{"compound": "Ba4Cr2S4I5", "space_group": "I4/m, no. 87", "method": "r2SCAN+rVV10", "atomic volume [Å3/atom]": 32.8}